* Ag2AlTeSe4 [P1], Si substituting for Al, 1 in 4: HSE06 substitutional energy 0.53 eV
* W2Mo2S5Te3 [P3m1], As substituting for Te (site 3 of 3), 1 in 9: rev-vdW-DF2 substitutional energy 0.40 eV
* WAlO4 [Cmmm], Re substituting for W, 1 in 4: WC (remark: doubtful: it includes the strain energy of another functional's geometry) substitutional energy 1.26 eV
* Mg2Cd4Se3Te3 [Cm], Zn substituting for Mg (next to 3 Se and 1 Te), 1 in 6: HSE06 substitutional energy 1.24 eV
* PdSeS [P3m1, trigonal], substitutional P impurity at the S site, 1 out of 9: r2SCAN+D3(BJ) substitutional energy 0.36 eV
* WPd9Zn2 intermetallic [P4/mmm, tetragonal], substitutional Pt impurity at the Pd site (site 2 of 4), 1 out of 36: r2SCAN substitutional energy -0.08 eV
* Ru2Al3 intermetallic [I4/mmm, tetragonal], substitutional As impurity at the Ru site, 1 out of 10: LDA (remark: doubtful: it includes the strain energy of another functional's geometry) substitutional energy 2.55 eV
* bcc V, Bi substitutional, 1 out of 32: MS-B86bl (remark: doubtful: it includes the strain energy of another functional's geometry) substitutional energy 0.31 eV
* lead hafnium tin oxide (Pb3Hf2SnO9) [P3m1, trigonal], substitutional N impurity at the O site (site 2 of 3), 1 out of 18: LAK (remark: doubtful: it includes the strain energy of another functional's geometry) substitutional energy 5.36 eV
* 4Hb-TaS2 [P63/mmc], Te substituting for S (site 1 of 2), 1 in 24: r2SCAN+D3(BJ) substitutional energy 1.46 eV
* Ca3ZnAl3Ge2 [P31m], Cu substituting for Ge, 1 in 6: MACE-MPA-0 (machine-learned potential) substitutional energy 0.83 eV
* kesterite-type Cu2ZnSnSe4, substitutional Li impurity at the Cu site (site 1 of 2), 1 out of 8: PET-OMAD-S+D3(BJ) (machine-learned potential) substitutional energy -1.77 eV